Calculated properties

Br5ClPbRbSb in P1, no. 1 by revTPSS (remark: doubtful: it includes the strain energy of another functional's geometry) => energy of mixing from RbPbSbCl6 and RbPbSbBr6 in the P312 structure 2.561 meV/atom